Relaxed structures from a DFT study of these cases:
- P on Si's site with added H near the interface of Si4O5N2 on Si(001)
- P on Si's site near the interface of Si4O5N2 on Si(001)

They can include metastable forms and reference structures, such as a clean host or a free molecule. Learned potentials proposed many of the starting structures, and made any amorphous part.

A periodic cell (H7N22O54PSi153), relaxed in r2SCAN:
237
Lattice="11.5491 0 0 0 11.5491 0 -0.5436 -0.5228 28.8671" pbc="T T T"
O 10.915 7.285 0.164
O 0.399 11.34 0.3
O 3.305 11.313 0.324
Si 10.305 11.41 0.503
Si 9.303 3.833 0.571
O 5.149 6.015 0.591
Si 4.948 11.244 0.625
Si 2.197 3.55 0.654
Si 4.574 7.527 0.651
Si 5.193 3.273 0.824
Si 9.472 7.439 1.005
Si 2.274 7.578 1.014
Si 1.848 11.341 1.121
Si 9.569 1.779 1.822
O 5.556 8.062 1.838
Si 5.471 5.225 2.035
Si 1.793 5.516 2.022
Si 9.556 9.571 1.963
Si 5.483 1.448 2.134
Si 1.841 1.817 2.233
Si 9.382 5.506 2.229
Si 5.536 9.653 2.285
Si 1.819 9.412 2.378
Si 7.58 1.706 3.259
Si 11.365 1.844 3.426
Si 11.406 5.546 3.43
Si 7.39 5.59 3.412
Si 7.617 9.642 3.388
Si 3.649 5.548 3.505
Si 11.342 9.444 3.517
Si 3.696 1.71 3.634
Si 3.69 9.554 3.739
Si 7.497 3.633 4.727
Si 7.499 7.596 4.696
Si 7.574 -0.078 4.818
Si 11.353 7.486 4.813
Si 11.371 11.429 4.799
Si 3.698 3.674 4.916
Si 11.387 3.695 4.869
Si 3.699 7.5 4.872
Si 3.639 11.432 5.056
Si 9.402 7.525 6.132
Si 9.469 -0.111 6.187
Si 5.644 3.65 6.211
Si 9.411 3.683 6.156
Si 1.736 7.521 6.184
Si 5.644 7.546 6.176
Si 5.651 11.406 6.231
Si 1.756 3.671 6.255
Si 1.679 11.406 6.279
Si 5.672 5.614 7.535
Si 9.416 5.613 7.522
Si 9.432 9.478 7.496
Si 1.723 1.763 7.625
Si 5.627 1.751 7.597
Si 9.457 1.782 7.573
Si 1.741 5.63 7.594
Si 1.697 9.433 7.566
Si 5.606 9.456 7.564
Si 3.683 1.73 8.927
Si 7.538 1.751 8.945
Si 3.731 5.594 8.902
Si 7.543 5.616 8.946
Si 11.332 5.604 8.922
Si 3.641 9.452 8.912
Si 7.534 9.489 8.903
Si 11.324 9.47 8.902
Si 11.363 1.763 8.972
P 3.743 7.527 10.204
Si 11.298 7.559 10.235
Si -0.172 -0.18 10.322
Si 7.525 -0.166 10.323
Si -0.17 3.683 10.302
Si 3.68 3.657 10.285
Si 7.525 3.673 10.279
Si 7.532 7.579 10.261
Si 3.651 11.359 10.315
H 1.867 9.168 10.512
Si 1.75 7.86 11.454
Si 9.439 3.646 11.621
Si 5.603 3.672 11.634
Si 5.589 7.62 11.591
Si 9.438 7.598 11.641
Si 5.567 -0.158 11.664
Si 9.456 -0.153 11.685
Si 1.756 -0.15 11.718
Si 1.768 3.715 11.657
Si 1.777 5.74 12.846
Si 9.482 5.613 12.851
Si 5.518 5.678 12.855
Si 5.557 1.754 13.029
Si 1.74 1.796 13.055
Si 9.44 1.764 13.059
Si 5.58 9.518 13.098
Si 9.444 9.497 13.079
Si 1.791 9.522 13.154
Si 7.511 5.787 14.038
Si -0.165 5.481 14.197
Si 3.659 5.699 14.289
Si -0.185 1.732 14.441
Si 7.477 1.731 14.386
Si 3.662 1.832 14.44
Si -0.174 9.436 14.435
Si 7.539 9.619 14.501
Si 3.705 9.476 14.559
Si 7.312 3.87 15.283
Si -0.131 7.369 15.53
Si 7.521 7.554 15.593
Si 3.601 3.835 15.736
Si -0.197 -0.207 15.821
Si 3.735 -0.077 15.827
Si -0.262 3.653 15.807
Si 3.732 7.479 15.878
Si 7.611 -0.015 16.053
Si 9.063 3.875 16.735
Si 5.613 4.454 16.803
Si 9.482 7.089 16.774
Si 1.679 6.891 16.93
Si 1.742 0.188 17.031
H 1.729 1.687 17.046
Si 5.774 6.804 16.953
Si 1.696 4.385 17.063
Si 5.577 -0.032 17.316
N 9.273 5.437 17.415
Si 9.673 -0.025 17.486
O 8.302 2.768 17.765
O 1.365 7.856 18.232
O 5.36 10.118 18.214
O 6.041 3.959 18.348
N 5.653 1.351 18.435
N 9.767 7.641 18.415
O 10.228 1.129 18.548
O 1.974 3.715 18.547
O 6.279 6.982 18.511
O 9.47 10.243 18.465
Si 6.906 2.606 18.605
Si 9.694 6.012 18.948
Si 1.842 -0.047 19.365
Si 9.382 8.942 19.423
O 11.127 5.448 19.458
N 3.559 -0.096 19.62
O 3.412 8.674 19.567
Si 4.425 9.946 19.557
Si 1.803 8.382 19.69
Si 4.54 1.329 19.795
Si 7.132 7.066 19.889
Si 10.865 1.33 20.047
N 1.042 1.493 19.957
Si 1.92 3.045 20.029
N 7.795 8.668 20.019
O 7.415 2.321 20.107
N 8.48 5.927 20.127
N 1.183 9.998 20.06
N 3.482 2.532 20.573
O 1.351 7.107 20.68
O 7.558 -0.299 20.812
Si 0.441 5.706 20.816
O 10.367 9.031 20.765
O 5.409 9.71 20.819
O 10.602 0.001 20.923
O 10.149 2.512 20.904
H 6.139 6.838 20.94
O 1.322 4.301 20.972
Si 7.014 9.748 21.075
Si 7.051 1.19 21.235
Si -0.106 10.198 21.186
N 5.37 1.169 21.347
Si 9.011 5.649 21.732
N 10.746 5.872 22.03
H 2.901 0.53 22.09
Si 3.88 1.62 22.077
O 8.62 4.162 22.231
Si 9.252 2.679 22.269
O 7.997 1.657 22.46
O 8.099 6.699 22.563
O 7.314 9.275 22.611
O 0.537 10.37 22.676
Si 7.229 7.82 23.323
O 5.642 7.428 23.372
O 10.175 2.453 23.567
O 3.951 2.051 23.651
H 1.245 4.719 23.739
Si 10.959 6.163 23.719
O 10.8 7.748 24.074
Si 1.009 10.892 24.165
H 7.073 4.384 24.335
N 0.86 5.461 24.309
O 3.228 8.092 24.339
O 2.518 -0.067 24.37
O 9.647 5.536 24.462
O 0.057 0.558 24.629
Si 4.708 7.512 24.691
Si 3.584 1.04 24.916
Si 10.488 1.673 24.943
N 7.836 7.751 24.926
N 0.879 9.487 25.131
N 7.109 4.952 25.17
Si 8.384 6.087 25.32
Si 10.907 8.757 25.347
O 4.917 0.27 25.422
O 4.6 6.027 25.377
O 9.791 9.919 25.437
Si 2.197 8.502 25.545
O 9.21 0.926 25.604
N 5.379 8.619 25.825
O 11.006 2.788 25.979
Si 1.349 5.548 25.964
Si 7.06 8.832 26.041
N 7.274 10.554 26.028
O 3.031 1.95 26.136
Si 5.733 5.144 26.169
O 1.809 7.076 26.216
Si 8.901 11.02 26.245
O 2.477 4.468 26.394
Si 5.932 -0.081 26.656
O 10.881 7.915 26.723
O 2.958 9.378 26.659
N 5.098 3.671 26.796
N 8.87 6.155 26.946
Si 3.403 3.286 27.014
N 0.006 5.255 27.011
Si 4.453 9.1 27.175
O 6.492 1.297 27.303
Si -0.394 3.615 27.351
O 6.294 6.032 27.421
Si 10.46 6.51 27.426
O 7.454 8.38 27.559
O 9.226 11.016 27.839
Si 6.079 2.75 27.93
N 5.1 10.537 27.883
Si 7.626 6.793 27.951
O 0.721 2.827 28.203
O 4.375 7.885 28.222
O 9.888 3.592 28.322
O 7.432 3.44 28.487
H 1.21 7.3 28.527
N 3.189 2.982 28.729

A periodic cell (H7N22O54PSi153, charge +1, net moment 1 μB), relaxed in r2SCAN:
237
Lattice="11.5491 0 0 0 11.5491 0 -0.5436 -0.5228 28.8671" pbc="T T T"
O 10.93 7.289 0.158
O 0.419 11.346 0.289
O 3.325 11.325 0.323
Si 10.325 11.415 0.488
Si 2.208 3.558 0.646
Si 9.316 3.841 0.556
O 5.165 6.024 0.588
Si 4.588 7.536 0.648
Si 4.967 11.253 0.615
Si 5.207 3.28 0.815
Si 9.487 7.446 0.995
Si 2.287 7.586 1.002
Si 1.865 11.349 1.11
Si 9.595 1.788 1.8
O 5.563 8.067 1.845
Si 9.576 9.579 1.947
Si 5.489 5.231 2.025
Si 1.808 5.526 2.011
Si 5.507 1.455 2.128
Si 1.856 1.825 2.223
Si 9.399 5.512 2.217
Si 5.554 9.664 2.275
Si 1.837 9.42 2.367
Si 7.616 1.719 3.234
Si 11.382 1.855 3.413
Si 7.411 5.599 3.401
Si 11.422 5.555 3.417
Si 7.641 9.653 3.37
Si 3.665 5.557 3.492
Si 11.359 9.454 3.503
Si 3.714 1.722 3.619
Si 3.707 9.569 3.726
Si 7.531 3.639 4.707
Si 7.529 7.608 4.677
Si 7.619 -0.06 4.791
Si 11.371 7.496 4.797
Si 11.392 11.439 4.784
Si 3.718 3.685 4.902
Si 11.406 3.705 4.856
Si 3.72 7.512 4.853
Si 3.661 11.447 5.041
Si 9.427 7.53 6.126
Si 5.671 7.556 6.147
Si 5.693 -0.1 6.181
Si 9.501 -0.107 6.184
Si 5.676 3.648 6.178
Si 1.774 3.684 6.241
Si 9.438 3.694 6.151
Si 1.755 7.532 6.163
Si 1.697 11.427 6.263
Si 5.721 5.61 7.487
Si 9.448 5.623 7.524
Si 1.724 9.448 7.539
Si 5.691 9.499 7.488
Si 9.475 9.476 7.498
Si 1.73 1.779 7.614
Si 5.639 1.765 7.585
Si 9.466 1.79 7.563
Si 1.756 5.649 7.575
Si 3.774 5.592 8.825
Si 3.729 9.538 8.789
Si 3.685 1.753 8.913
Si 7.546 1.756 8.936
Si 7.564 5.614 8.935
Si 11.367 5.626 8.934
Si 7.569 9.498 8.9
Si 11.374 9.488 8.915
Si 11.367 1.778 8.958
P 4.05 7.597 9.946
Si 7.563 7.575 10.248
Si -0.181 -0.158 10.317
Si 3.663 -0.179 10.3
Si 7.53 -0.158 10.316
Si -0.183 3.692 10.298
Si 3.688 3.687 10.276
Si 7.526 3.675 10.271
Si 11.309 7.584 10.271
H 2.75 7.556 10.928
Si 9.428 3.643 11.624
Si 1.755 3.663 11.639
Si 5.603 3.671 11.629
Si 5.647 7.639 11.586
Si 1.749 -0.178 11.693
Si 5.57 -0.156 11.661
Si 9.449 -0.152 11.691
Si 9.432 7.605 11.652
Si 1.416 7.551 11.911
Si 5.476 5.682 12.833
Si 9.443 5.608 12.855
Si 5.55 1.754 13.028
Si 1.679 5.535 13.044
Si 1.736 1.755 13.064
Si 9.428 1.763 13.066
Si 5.57 9.523 13.097
Si 9.416 9.501 13.087
Si 1.738 9.506 13.157
Si 7.464 5.793 14.037
Si 11.26 5.411 14.309
Si 3.654 5.679 14.326
Si 7.463 1.73 14.393
Si 3.658 1.809 14.446
Si -0.202 1.71 14.451
Si -0.217 9.439 14.457
Si 3.684 9.451 14.544
Si 7.516 9.621 14.517
Si 7.29 3.872 15.286
Si -0.16 7.362 15.548
Si 7.496 7.55 15.601
Si -0.221 -0.215 15.845
Si 3.713 -0.103 15.828
Si 3.585 3.805 15.757
Si 11.244 3.592 15.876
Si 3.707 7.471 15.896
Si 7.59 -0.014 16.066
Si 9.029 3.86 16.759
Si 5.593 4.447 16.816
Si 9.454 7.083 16.794
Si 1.651 6.879 16.946
Si 1.726 0.169 17.043
H 1.723 1.668 17.042
Si 5.755 6.798 16.97
Si 1.673 4.367 17.082
Si 5.554 -0.045 17.328
N 9.255 5.426 17.423
Si 9.649 -0.03 17.506
O 8.258 2.748 17.765
O 1.343 7.852 18.237
O 5.34 10.104 18.218
N 5.623 1.34 18.438
O 6.013 3.951 18.357
N 9.746 7.631 18.426
O 6.266 6.971 18.52
O 9.447 10.23 18.471
O 10.203 1.126 18.559
Si 6.87 2.593 18.618
O 1.971 3.701 18.557
Si 9.679 6.001 18.961
Si 1.825 -0.059 19.381
Si 9.363 8.933 19.439
O 11.117 5.439 19.457
N 3.541 -0.111 19.626
O 3.394 8.66 19.567
Si 4.408 9.932 19.567
Si 1.785 8.372 19.7
Si 4.519 1.314 19.809
Si 7.117 7.054 19.905
N 1.025 1.482 19.959
Si 1.906 3.032 20.041
N 7.777 8.658 20.028
Si 10.846 1.323 20.058
O 7.387 2.314 20.114
N 8.465 5.913 20.135
N 1.164 9.987 20.065
N 3.467 2.521 20.581
O 1.339 7.095 20.681
O 7.54 -0.305 20.809
Si 0.427 5.695 20.82
O 10.352 9.023 20.774
O 5.393 9.699 20.825
O 10.584 -0.008 20.928
O 10.13 2.508 20.906
H 6.12 6.822 20.949
O 1.307 4.289 20.975
Si 6.998 9.742 21.084
Si 7.034 1.181 21.246
Si -0.122 10.191 21.197
N 5.353 1.154 21.355
Si 9 5.642 21.743
N 10.736 5.864 22.031
H 2.883 0.529 22.102
Si 3.867 1.614 22.089
O 8.604 4.156 22.241
Si 9.238 2.674 22.277
O 7.985 1.649 22.465
O 8.095 6.703 22.562
O 7.308 9.278 22.617
O 0.534 10.37 22.679
Si 7.228 7.822 23.329
O 5.643 7.427 23.372
O 10.171 2.451 23.565
O 3.944 2.054 23.657
H 1.249 4.719 23.734
Si 10.961 6.163 23.718
O 10.805 7.749 24.066
Si 1.012 10.892 24.167
H 7.075 4.387 24.335
N 0.865 5.464 24.303
O 3.232 8.1 24.338
O 2.522 -0.07 24.375
O 9.649 5.537 24.461
O 0.063 0.562 24.624
Si 4.709 7.517 24.691
Si 3.586 1.039 24.922
Si 10.495 1.675 24.941
N 7.841 7.753 24.928
N 0.883 9.488 25.131
N 7.112 4.957 25.169
Si 8.387 6.088 25.32
Si 10.911 8.758 25.339
O 4.925 0.275 25.418
O 4.601 6.034 25.38
O 9.796 9.921 25.424
Si 2.202 8.507 25.546
O 9.218 0.932 25.606
N 5.385 8.625 25.823
O 11.021 2.793 25.97
Si 1.358 5.551 25.957
Si 7.066 8.836 26.04
N 7.283 10.557 26.023
O 3.038 1.946 26.145
Si 5.737 5.151 26.166
O 1.817 7.079 26.214
Si 8.91 11.021 26.236
O 2.483 4.468 26.388
Si 5.945 -0.074 26.647
O 10.884 7.918 26.717
O 2.963 9.381 26.662
N 5.105 3.675 26.792
N 8.876 6.156 26.946
Si 3.411 3.289 27.009
N 0.016 5.26 27.004
Si 4.461 9.109 27.171
O 6.506 1.303 27.297
Si -0.382 3.621 27.34
O 6.299 6.037 27.42
Si 10.467 6.512 27.419
O 7.46 8.386 27.559
O 9.24 11.012 27.831
Si 6.091 2.756 27.919
Si 7.632 6.798 27.946
N 5.112 10.546 27.877
O 0.728 2.832 28.201
O 4.393 7.902 28.228
O 9.897 3.599 28.307
O 7.439 3.447 28.485
H 1.221 7.311 28.516
N 3.2 2.99 28.728

A periodic cell (H7N22O54PSi153, charge +1, net moment 1 μB), relaxed in r2SCAN:
237
Lattice="11.5491 0 0 0 11.5491 0 -0.5436 -0.5228 28.8671" pbc="T T T"
O 10.909 7.282 0.168
O 0.392 11.338 0.308
O 3.303 11.31 0.33
Si 10.297 11.41 0.498
Si 2.197 3.543 0.648
Si 9.295 3.833 0.571
O 5.15 6.009 0.594
Si 4.947 11.239 0.621
Si 4.573 7.521 0.65
Si 5.195 3.268 0.82
Si 9.464 7.435 1.002
Si 2.272 7.57 1.008
Si 1.844 11.336 1.12
Si 9.556 1.776 1.824
O 5.547 8.054 1.846
Si 5.469 5.218 2.035
Si 1.791 5.508 2.018
Si 9.546 9.567 1.958
Si 5.484 1.443 2.135
Si 1.84 1.811 2.233
Si 9.373 5.504 2.231
Si 5.53 9.648 2.284
Si 1.815 9.402 2.374
Si 7.572 1.702 3.276
Si 11.359 1.839 3.413
Si 11.401 5.538 3.422
Si 7.384 5.587 3.418
Si 7.611 9.637 3.389
Si 3.645 5.54 3.502
Si 11.334 9.441 3.507
Si 3.698 1.703 3.632
Si 3.683 9.548 3.736
Si 7.486 3.636 4.743
Si 7.494 7.593 4.701
Si 11.347 7.48 4.8
Si 11.368 11.426 4.787
Si 7.572 11.457 4.832
Si 3.696 3.667 4.914
Si 11.376 3.683 4.86
Si 3.693 7.493 4.868
Si 3.64 11.423 5.056
Si 9.403 7.52 6.127
Si 1.746 3.656 6.237
Si 5.628 3.653 6.23
Si 9.41 3.676 6.158
Si 1.726 7.519 6.172
Si 5.634 7.536 6.179
Si 5.644 11.39 6.246
Si 9.478 11.432 6.187
Si 1.673 11.412 6.265
Si 9.415 5.61 7.52
Si 1.705 9.439 7.545
Si 9.448 9.47 7.494
Si 5.624 1.742 7.603
Si 1.72 1.759 7.622
Si 9.448 1.775 7.574
Si 1.713 5.616 7.562
Si 5.642 5.622 7.564
Si 5.621 9.428 7.583
Si 3.68 1.719 8.925
Si 3.658 5.589 8.901
Si 7.543 5.586 8.939
Si 11.335 5.614 8.921
Si 3.637 9.439 8.904
Si 7.564 9.461 8.911
Si 11.348 9.486 8.899
Si 7.533 1.728 8.953
Si 11.357 1.769 8.961
P 3.582 7.512 10.23
Si 7.609 7.531 10.245
Si -0.181 7.58 10.245
Si -0.181 -0.167 10.316
Si 3.675 3.65 10.28
Si -0.184 3.687 10.296
Si 7.519 3.656 10.278
Si 3.661 11.346 10.32
Si 7.52 11.359 10.334
H 5.511 9.162 10.559
Si 5.583 7.889 11.47
Si 1.757 3.646 11.64
Si 9.431 3.643 11.623
Si 5.597 3.727 11.631
Si 1.727 7.542 11.641
Si 1.754 -0.168 11.692
Si 9.453 -0.154 11.688
Si 5.569 -0.144 11.698
Si 9.485 7.6 11.651
Si 5.53 5.778 12.795
Si 9.489 5.61 12.852
Si 5.558 1.796 13.021
Si 1.763 5.577 12.96
Si 1.74 1.754 13.072
Si 9.441 1.764 13.061
Si 1.829 9.463 13.072
Si 9.451 9.502 13.084
Si 5.623 9.582 13.204
Si 7.507 5.847 14.015
Si -0.207 5.448 14.257
Si 3.7 5.722 14.295
Si -0.19 1.709 14.449
Si 3.671 1.837 14.44
Si 7.478 1.759 14.385
Si -0.14 9.415 14.391
Si 3.705 9.485 14.569
Si 7.58 9.658 14.558
Si 7.307 3.912 15.258
Si -0.123 7.372 15.534
Si 7.531 7.576 15.607
Si 3.608 3.842 15.733
Si -0.18 -0.24 15.812
Si 3.725 -0.066 15.835
Si -0.263 3.62 15.836
Si 3.727 7.494 15.893
Si 7.628 0.026 16.075
Si 9.058 3.889 16.731
Si 5.617 4.472 16.799
Si 9.488 7.1 16.784
Si 1.677 6.894 16.945
Si 1.737 0.195 17.042
H 1.694 1.693 17.042
Si 5.778 6.822 16.96
Si 1.698 4.389 17.076
Si 5.579 -0.024 17.321
N 9.29 5.443 17.412
Si 9.683 -0.025 17.487
O 8.285 2.777 17.737
O 1.36 7.865 18.236
O 5.365 10.124 18.211
O 6.041 3.97 18.337
N 5.644 1.364 18.427
N 9.772 7.647 18.418
O 10.247 1.137 18.531
O 1.997 3.714 18.547
O 6.282 6.985 18.514
O 9.463 10.247 18.464
Si 6.899 2.612 18.598
Si 9.703 6.018 18.953
Si 1.846 -0.042 19.378
Si 9.382 8.948 19.43
O 11.137 5.456 19.456
N 3.563 -0.092 19.615
O 3.414 8.679 19.556
Si 4.428 9.95 19.557
Si 1.805 8.388 19.697
Si 4.54 1.335 19.799
Si 7.136 7.066 19.897
Si 10.87 1.337 20.041
N 1.048 1.5 19.957
Si 1.928 3.05 20.036
N 7.796 8.669 20.02
O 7.422 2.318 20.09
N 8.485 5.927 20.125
N 1.186 10.003 20.066
N 3.487 2.536 20.579
O 1.357 7.113 20.683
O 7.561 -0.299 20.804
Si 0.445 5.712 20.821
O 10.369 9.037 20.766
O 5.41 9.712 20.817
O 10.602 0.006 20.908
O 10.152 2.519 20.893
H 6.138 6.834 20.941
O 1.327 4.307 20.969
Si 7.014 9.75 21.079
Si 7.058 1.191 21.228
Si -0.108 10.206 21.19
N 5.378 1.174 21.342
Si 9.014 5.652 21.735
N 10.749 5.875 22.03
H 2.915 0.526 22.09
Si 3.89 1.62 22.082
O 8.623 4.163 22.227
Si 9.259 2.682 22.265
O 8.005 1.659 22.449
O 8.098 6.704 22.557
O 7.315 9.277 22.612
O 0.529 10.381 22.68
Si 7.229 7.821 23.325
O 5.642 7.43 23.37
O 10.183 2.451 23.561
O 3.958 2.049 23.654
H 1.238 4.708 23.748
Si 10.96 6.163 23.723
O 10.802 7.746 24.078
Si 1.006 10.895 24.171
H 7.071 4.38 24.334
N 0.859 5.457 24.312
O 3.226 8.091 24.339
O 2.516 -0.066 24.367
O 9.644 5.534 24.458
O 0.057 0.561 24.64
Si 4.706 7.51 24.689
Si 3.583 1.038 24.918
Si 10.484 1.674 24.942
N 7.836 7.748 24.926
N 0.878 9.487 25.133
N 7.108 4.949 25.169
Si 8.383 6.083 25.319
O 4.913 0.266 25.426
O 4.598 6.024 25.373
Si 10.906 8.757 25.35
O 9.789 9.918 25.437
Si 2.195 8.501 25.545
O 9.202 0.926 25.596
N 5.378 8.614 25.827
O 10.99 2.792 25.982
Si 1.347 5.547 25.967
Si 7.059 8.829 26.041
N 7.272 10.55 26.028
O 3.028 1.948 26.135
Si 5.73 5.142 26.165
O 1.806 7.076 26.218
Si 8.898 11.021 26.24
O 2.475 4.469 26.401
Si 5.932 -0.085 26.656
O 10.877 7.916 26.729
O 2.957 9.374 26.662
N 5.096 3.668 26.795
N 8.867 6.15 26.946
Si 3.402 3.283 27.011
N 0.004 5.254 27.016
Si 4.453 9.095 27.175
O 6.493 1.293 27.305
Si -0.398 3.615 27.353
O 6.288 6.028 27.42
Si 10.456 6.509 27.427
O 7.452 8.377 27.56
O 9.224 11.023 27.836
Si 6.08 2.748 27.923
Si 7.621 6.789 27.946
N 5.1 10.533 27.885
O 0.72 2.821 28.2
O 4.377 7.885 28.229
O 9.894 3.591 28.34
O 7.43 3.441 28.482
H 1.205 7.294 28.523
N 3.19 2.975 28.73

A periodic cell (H7N22O54PSi153, charge +2), relaxed in r2SCAN:
237
Lattice="11.5491 0 0 0 11.5491 0 -0.5436 -0.5228 28.8671" pbc="T T T"
O 10.912 7.295 0.168
O 3.306 11.336 0.324
O 0.395 11.361 0.301
Si 10.3 11.427 0.488
Si 2.196 3.558 0.64
Si 9.296 3.849 0.564
O 5.15 6.028 0.587
Si 4.574 7.54 0.644
Si 4.948 11.257 0.609
Si 5.198 3.282 0.813
Si 9.463 7.453 0.993
Si 2.271 7.594 0.992
Si 1.847 11.359 1.11
Si 9.561 1.795 1.814
O 5.535 8.069 1.854
Si 9.55 9.587 1.944
Si 5.47 5.236 2.023
Si 1.789 5.533 2
Si 5.486 1.458 2.129
Si 1.837 1.833 2.226
Si 9.373 5.523 2.22
Si 5.53 9.668 2.272
Si 1.817 9.425 2.361
Si 7.577 1.727 3.261
Si 11.358 1.865 3.411
Si 7.384 5.611 3.404
Si 11.402 5.568 3.405
Si 7.614 9.66 3.37
Si 3.642 5.567 3.485
Si 11.336 9.463 3.494
Si 3.697 1.732 3.619
Si 3.683 9.576 3.723
Si 7.49 3.663 4.727
Si 7.498 7.618 4.682
Si 7.576 -0.067 4.81
Si 11.377 3.722 4.845
Si 3.692 7.52 4.849
Si 11.348 7.506 4.787
Si 11.364 11.446 4.776
Si 3.693 3.698 4.897
Si 3.634 11.455 5.038
Si 9.412 3.711 6.146
Si 9.404 7.538 6.114
Si 9.473 -0.101 6.178
Si 1.746 3.703 6.222
Si 5.63 3.688 6.206
Si 1.729 7.543 6.157
Si 5.636 7.561 6.154
Si 5.643 11.431 6.211
Si 1.671 -0.111 6.252
Si 9.459 1.802 7.549
Si 9.416 5.639 7.519
Si 5.65 5.654 7.544
Si 1.693 9.462 7.529
Si 5.62 9.471 7.534
Si 9.447 9.481 7.486
Si 1.696 1.8 7.586
Si 5.622 1.777 7.572
Si 1.725 5.657 7.567
Si 3.659 1.8 8.864
Si 7.538 1.787 8.914
Si 7.536 5.632 8.933
Si 11.341 5.631 8.915
Si 3.686 5.652 8.9
Si 3.648 9.491 8.857
Si 7.539 9.488 8.882
Si 11.346 9.495 8.896
Si 11.356 1.788 8.955
Si 3.596 -0.131 10.23
Si -0.178 7.591 10.245
Si -0.176 -0.157 10.307
Si 7.586 -0.154 10.271
Si -0.183 3.703 10.289
Si 3.671 3.697 10.27
Si 7.529 3.694 10.268
P 3.648 7.609 10.252
Si 7.543 7.587 10.253
Si 5.569 0.149 11.433
Si 9.435 3.65 11.617
Si 1.757 3.659 11.634
Si 5.6 3.715 11.609
Si 1.743 7.559 11.648
Si 5.574 7.606 11.58
Si 9.465 7.604 11.637
Si 1.754 -0.156 11.699
Si 9.468 -0.145 11.698
H 5.275 10.564 12.53
Si 9.477 5.614 12.845
Si 5.51 5.681 12.868
Si 5.561 1.84 13.045
Si 1.765 5.581 12.963
Si 1.737 1.765 13.068
Si 9.446 1.773 13.06
Si 1.821 9.463 13.076
Si 9.457 9.491 13.071
Si 5.607 9.241 13.336
Si 7.51 5.79 14.04
Si -0.216 5.445 14.251
Si 3.676 5.666 14.339
Si 7.49 1.729 14.389
Si 3.656 1.807 14.448
Si -0.146 9.409 14.404
Si -0.188 1.703 14.45
Si 3.648 9.414 14.631
Si 7.607 9.617 14.567
Si 7.311 3.869 15.289
Si -0.131 7.357 15.541
Si 7.522 7.528 15.621
Si -0.174 -0.244 15.814
Si 3.736 -0.099 15.842
Si -0.271 3.609 15.837
Si 3.596 3.797 15.771
Si 3.701 7.429 15.944
Si 7.617 -0.002 16.08
Si 9.059 3.856 16.752
Si 5.614 4.435 16.818
Si 9.488 7.071 16.801
H 1.725 1.665 17.032
Si 5.77 6.787 16.986
Si 1.645 6.855 16.978
Si 1.744 0.166 17.052
Si 1.679 4.354 17.094
Si 5.578 -0.051 17.339
N 9.292 5.416 17.422
Si 9.693 -0.052 17.494
O 8.29 2.739 17.753
O 5.359 10.093 18.209
O 1.34 7.843 18.252
N 5.646 1.336 18.435
O 6.046 3.941 18.351
N 9.77 7.622 18.425
O 10.252 1.112 18.528
O 6.285 6.957 18.526
O 9.466 10.216 18.456
Si 6.903 2.583 18.616
O 1.972 3.68 18.559
Si 9.702 5.992 18.969
Si 1.846 -0.067 19.397
Si 9.382 8.925 19.439
O 11.141 5.435 19.463
N 3.564 -0.117 19.616
O 3.408 8.653 19.552
Si 4.425 9.922 19.563
Si 1.8 8.364 19.714
Si 4.54 1.31 19.811
Si 7.137 7.045 19.916
Si 10.866 1.314 20.048
N 1.045 1.47 19.966
N 7.794 8.65 20.021
O 7.42 2.299 20.107
Si 1.922 3.022 20.053
N 8.483 5.905 20.135
N 1.185 9.981 20.078
N 3.485 2.513 20.58
O 1.359 7.087 20.693
O 7.556 -0.316 20.798
Si 0.443 5.688 20.835
O 10.371 9.014 20.769
O 5.41 9.688 20.818
O 10.587 -0.021 20.902
O 10.146 2.499 20.889
O 1.323 4.28 20.981
H 6.133 6.816 20.952
Si 7.015 9.733 21.082
Si 7.059 1.17 21.244
Si -0.112 10.188 21.202
N 5.377 1.154 21.351
Si 9.012 5.634 21.75
N 10.746 5.861 22.037
H 2.917 0.51 22.096
Si 3.889 1.607 22.093
O 8.618 4.143 22.231
Si 9.26 2.666 22.269
O 8.012 1.634 22.459
O 8.094 6.695 22.556
O 7.322 9.269 22.612
O 0.527 10.384 22.684
Si 7.229 7.814 23.329
O 5.641 7.431 23.368
O 10.197 2.446 23.554
O 3.953 2.052 23.656
Si 10.961 6.162 23.728
H 1.216 4.684 23.766
O 10.804 7.746 24.075
Si 1.009 10.897 24.178
H 7.073 4.375 24.343
N 0.862 5.46 24.313
O 3.226 8.1 24.337
O 2.521 -0.067 24.37
O 9.642 5.533 24.457
O 0.065 0.565 24.648
Si 4.705 7.517 24.687
Si 3.583 1.04 24.923
Si 10.491 1.678 24.943
N 7.838 7.748 24.927
N 0.879 9.489 25.134
N 7.106 4.953 25.17
Si 8.383 6.083 25.322
Si 10.906 8.76 25.347
O 4.92 0.276 25.421
O 4.595 6.033 25.374
O 9.791 9.923 25.43
Si 2.198 8.507 25.545
O 9.206 0.934 25.591
N 5.38 8.624 25.821
O 10.991 2.804 25.976
Si 1.35 5.554 25.967
Si 7.062 8.836 26.036
N 7.275 10.558 26.021
O 3.029 1.949 26.14
Si 5.729 5.15 26.163
O 1.808 7.082 26.217
Si 8.901 11.027 26.232
O 2.475 4.473 26.399
Si 5.939 -0.073 26.649
O 10.876 7.922 26.726
O 2.959 9.381 26.663
N 5.096 3.676 26.792
N 8.869 6.153 26.949
Si 3.403 3.289 27.008
N 0.008 5.263 27.018
Si 4.457 9.109 27.168
O 6.501 1.303 27.301
Si -0.396 3.625 27.348
O 6.288 6.038 27.418
Si 10.458 6.516 27.427
O 7.455 8.388 27.556
O 9.225 11.033 27.83
Si 6.083 2.757 27.916
Si 7.621 6.8 27.941
N 5.103 10.549 27.879
O 0.72 2.827 28.195
O 4.392 7.907 28.231
O 9.896 3.602 28.335
O 7.429 3.455 28.482
H 1.202 7.326 28.51
N 3.191 2.988 28.729
